Computed values

ωB97M-V//ωB97X-D3(BJ) gives the gas-phase dissociative ionization e⁻ + HMe-amd → CH3NCCH3⁺ + NHMe + 2 e⁻ (parent molecule: N,N'-dimethylacetamidine) a thermochemical threshold energy at 0 K of 9.45 eV.
r²SCAN-D4//ωB97X-D3(BJ) gives gas-phase dissociative attachment (e + As(CF₃)₃ → CF₃⁻ + As(CF₃)₂) (remark: not checked against measurements) a thermochemical threshold energy at 0 K of 0.96 eV.
ωB97M-V//ωB97X-D3(BJ) predicts that the gas-phase dissociative electron attachment e⁻ + SiHMe(OEt)2 → SiH(OEt)2 + CH3⁻ (remark: not checked against measurements) has a thermochemical threshold energy at 0 K of 4.07 eV.
r²SCAN-D4//ωB97X-D3(BJ) predicts that the gas-phase dissociative ionization e⁻ + InMe(OH)2 → InMe(OH) + OH⁺ + 2 e⁻ (remark: not checked against measurements) has a thermochemical threshold energy at 0 K of 16.56 eV.
ωB97M-V//ωB97X-D3(BJ) predicts that the electron-induced loss of a singly charged chlorine cation from gas-phase IrCl(NH₂) leaving neutral Ir(NH₂) and 2 free electrons (remark: not checked against measurements; a ground state's spin is unsure) has a thermochemical threshold energy at 0 K of 16.85 eV.
ωB97M-V//ωB97X-D3(BJ) gives the gas-phase dissociative electron attachment e⁻ + AsMe3 → AsMe2⁻ + CH3 (remark: not checked against measurements) a thermochemical threshold energy at 0 K of 2.10 eV.
r²SCAN-D4//ωB97X-D3(BJ) gives the gas-phase dissociative electron attachment e⁻ + WOF4(OMe2) → WOF3(OMe2) + F⁻ (remark: not checked against measurements) a thermochemical threshold energy at 0 K of 2.16 eV.
B2GP-PLYP-D3(BJ)//ωB97X-D3(BJ) predicts that electron-attachment-induced CF₃ loss from gas-phase CF₃CHFCF₃ giving CF₃CHF⁻ (parent molecule: 1,1,1,2,3,3,3-heptafluoropropane) (remark: not checked against measurements) has a thermochemical threshold energy at 0 K of 2.43 eV.
PBE0-D3(BJ)//ωB97X-D3(BJ) predicts that the gas-phase ion-pair formation e⁻ + MoF2(NH2) → MoF(NH2)⁺ + F⁻ + e⁻ (remark: not checked against measurements) has a thermochemical threshold energy at 0 K of 9.89 eV.
B2GP-PLYP-D3(BJ)//ωB97X-D3(BJ) gives the gas-phase dissociative electron attachment e⁻ + WF4Cl2 → WF3Cl2 + F⁻ (remark: not checked against measurements) a thermochemical threshold energy at 0 K of 1.07 eV.
CCSD(T)//ωB97X-D3(BJ) predicts that the electron-induced loss of a singly charged chlorine cation from gas-phase TiCl₂(OH) leaving neutral TiCl(OH) and 2 free electrons (remark: not checked against measurements) has a thermochemical threshold energy at 0 K of 17.67 eV.
CCSD(T)//ωB97X-D3(BJ) predicts that the gas-phase dissociative electron attachment e⁻ + BH(OtBu) → BH + OtBu⁻ (remark: not checked against measurements) has a thermochemical threshold energy at 0 K of 3.18 eV.
PBE0-D3(BJ)//ωB97X-D3(BJ) predicts that the gas-phase dissociative electron attachment e⁻ + SiHFBr → SiHF⁻ + Br (remark: not checked against measurements) has a thermochemical threshold energy at 0 K of 2.01 eV.
CCSD(T)//ωB97X-D3(BJ) gives the gas-phase dissociative ionization e⁻ + AlMe3 → AlMe2⁺ + CH3 + 2 e⁻ (remark: not checked against measurements) a thermochemical threshold energy at 0 K of 9.71 eV.
r²SCAN-D4//ωB97X-D3(BJ) predicts that the gas-phase dissociative ionization e⁻ + SiCl(NMe2) → Si(NMe2) + Cl⁺ + 2 e⁻ (remark: not checked against measurements) has a thermochemical threshold energy at 0 K of 17.49 eV.
PBE0-D3(BJ)//ωB97X-D3(BJ) gives the gas-phase dissociative electron attachment e⁻ + TaCl(OMe) → TaCl⁻ + OCH3 (remark: not checked against measurements; a ground state's spin is unsure) a thermochemical threshold energy at 0 K of 4.13 eV.
CCSD(T)//ωB97X-D3(BJ) gives the gas-phase dissociative ionization e⁻ + AuMe(N2) → Au(N2) + CH3⁺ + 2 e⁻ (remark: not checked against measurements; a ligand is only loosely held, with no true bond) a thermochemical threshold energy at 0 K of 13.01 eV.
PBE0-D3(BJ)//ωB97X-D3(BJ) predicts that the gas-phase dissociative electron attachment e⁻ + Mo(CO)5(OH2) → Mo(CO)5⁻ + H2O (remark: not checked against measurements) has a thermochemical threshold energy at 0 K of -1.25 eV.
CCSD(T)//ωB97X-D3(BJ) predicts that the gas-phase dissociative ionization e⁻ + TaCl3Br → TaCl2Br⁺ + Cl + 2 e⁻ (remark: not checked against measurements) has a thermochemical threshold energy at 0 K of 11.78 eV.
B2GP-PLYP-D3(BJ)//ωB97X-D3(BJ) gives the gas-phase dissociative ionization e⁻ + GeH3(NHtBu) → GeH2(NHtBu) + H⁺ + 2 e⁻ (remark: not checked against measurements) a thermochemical threshold energy at 0 K of 16.90 eV.
CCSD(T)//ωB97X-D3(BJ) predicts that the gas-phase ion-pair formation e⁻ + SnFCl3 → SnFCl2⁺ + Cl⁻ + e⁻ (remark: not checked against measurements) has a thermochemical threshold energy at 0 K of 9.10 eV.
PBE0-D3(BJ)//ωB97X-D3(BJ) predicts that the gas-phase ion-pair formation e⁻ + allyl → CH2CHCH⁺ (rearranged) + H⁻ + e⁻ (parent molecule: allyl radical) (remark: not checked against measurements) has a thermochemical threshold energy at 0 K of 11.30 eV.
r²SCAN-D4//ωB97X-D3(BJ) gives the gas-phase dissociative electron attachment e⁻ + MeCp → C5H4⁻ (SMILES [C]1C=CC=C1) + CH3 (parent molecule: methylcyclopentadienyl radical) (remark: not checked against measurements) a thermochemical threshold energy at 0 K of 2.55 eV.
B2GP-PLYP-D3(BJ)//ωB97X-D3(BJ) predicts that the formation of the Hf(NCO)⁺/NCO⁻ ion pair in electron collisions with free Hf(NCO)₂ molecules (remark: not checked against measurements) has a thermochemical threshold energy at 0 K of 8.67 eV.